| Crystal | System | Theory | Remark | Segregation energy at the most stable site, relative to a substitutional site in bulk TiSi2 (negative = favorable segregation) [eV] |
|---|---|---|---|---|
| substitutional P on Ti sites at the (101) twin boundary of C54-TiSi2 | one solute per 0.80 nm² of boundary, lattice parameters ordered a < b < c | RPBE | not checked against measurements | -0.52 |